Ba on Hf's site next to S on O's site in monoclinic HfO2 [P21/c] (charge -1, spin 1/2, on the O site with 3 Hf at a mean 2.08 Å, about C1 symmetry, nucleus: O with 3 Hf at 2.10 to 2.15 Å, 2.54 Å from the atom with the most spin) was studied in HSE06 (remark: this charge is never the stable one), where its ¹⁷O isotropic hyperfine coupling constant equals -13.7 MHz, its ¹⁷O dipolar hyperfine coupling T (A∥ = a_iso + 2T) equals -7.54 MHz, its ¹⁷O CQ equals 1.71 MHz, its quadrupolar asymmetry parameter ηQ equals 0.72, its net spin within the atom's Voronoi cell equals 0.045 electrons and its spin-up minus spin-down s occupation in the atom's PAW sphere equals 0.002 electrons.
Cl_{O}–Ca_{Al} in corundum (Al₂O₃) (charge +2, spin 1, about C1 symmetry, nucleus: O with 3 Al at 1.85 to 1.93 Å, 1 Ca at 2.09 Å and 1 O at 2.11 Å, 2.11 Å from the atom with the most spin) was studied in PBEsol on HSE06 geometries, where its ¹⁷O isotropic hyperfine coupling constant equals -27.6 MHz, its ¹⁷O dipolar hyperfine coupling T (A∥ = a_iso + 2T) equals -26.9 MHz, its ¹⁷O CQ equals -4.27 MHz and its net spin within the atom's Voronoi cell equals 0.331 electrons.
Within r²SCAN on HSE06 geometries, Ga_{Zr} in monoclinic ZrO₂ [P2₁/c] (charge 0, spin 1/2, about C1 symmetry, nucleus: O with 1 Ga at 2.16 Å and 2 Zr at 2.28 to 2.29 Å, with the most spin) (remark: a lower, rearranged state exists; in a test radical the isotropic part was over 25% off the all-electron value) is found to have a ¹⁷O isotropic hyperfine coupling constant of -95.4 MHz and a ¹⁷O dipolar hyperfine coupling T (A∥ = a_iso + 2T) of -119 MHz.